PuB₆ (plutonium hexaboride) (Pm3̄m); r2SCAN; average frequency weighted by the Pu partial VDOS: 72 cm-1; average frequency weighted by the B partial VDOS: 700 cm-1
zircon-type yttrium orthovanadate; r2SCAN; average frequency weighted by the Y partial VDOS: 182 cm-1; average frequency weighted by the V partial VDOS: 432 cm-1; average frequency weighted by the O partial VDOS: 432 cm-1
PbO2 (C2/m); r2SCAN; average frequency weighted by the Pb partial VDOS: 128 cm-1; average frequency weighted by the O partial VDOS: 384 cm-1
Y₃InC (Pm3̄m); r2SCAN; average phonon frequency: 188 cm-1; T_D derived from the average phonon frequency: 361 K; maximum phonon gap: 71 cm-1; phonon zero-point energy E_ZP: 35.0 meV per atom; heat capacity per unit mass at constant volume and 298 K: 0.289 J/(g K)
wurtzite copper iodide; r²SCAN+rVV10; average frequency weighted by the Cu partial VDOS: 109 cm-1; average frequency weighted by the I partial VDOS: 103 cm-1
SnICl (Pnma); r²SCAN+rVV10; average frequency weighted by the Sn partial VDOS: 77 cm-1; average frequency weighted by the I partial VDOS: 73 cm-1; average frequency weighted by the Cl partial VDOS: 151 cm-1
Cu₂BeGeSe₄ (I4̄2m); r2SCAN; average phonon frequency: 189 cm-1; T_D derived from the average phonon frequency: 362 K; maximum phonon gap: 148 cm-1; phonon zero-point energy E_ZP: 35.1 meV per atom; heat capacity per unit mass at constant volume and 298 K: 0.349 J/(g K)
LaGaBi₂ (P6/mmm); r²SCAN+rVV10; average frequency weighted by the La partial VDOS: 101 cm-1; average frequency weighted by the Ga partial VDOS: 128 cm-1; average frequency weighted by the Bi partial VDOS: 73 cm-1
Sn₃S₄ (C2/m); r²SCAN+rVV10; average frequency weighted by the Sn partial VDOS: 101 cm-1; average frequency weighted by the S partial VDOS: 210 cm-1
Zr₅AgSb₃ (P6₃/mcm); r2SCAN; average frequency weighted by the Zr partial VDOS: 155 cm-1; average frequency weighted by the Ag partial VDOS: 118 cm-1; average frequency weighted by the Sb partial VDOS: 133 cm-1
RuIn₃ (P4₂/mnm); r2SCAN; average frequency weighted by the Ru partial VDOS: 183 cm-1; average frequency weighted by the In partial VDOS: 115 cm-1
Cs₄Co₃F₁₀ (P1̄); r²SCAN+U; average frequency weighted by the Cs partial VDOS: 66 cm-1; average frequency weighted by the Co partial VDOS: 216 cm-1; average frequency weighted by the F partial VDOS: 240 cm-1